Calculated properties

Compound & Space group & Case & Method & Atomic volume [Å³ per atom] \\
\hline
MnFe$_{5}$Ni$_{6}$ & P4/mmm & (001) in-plane biaxial strain of -1% & MEAM (force field) & 11.4 \\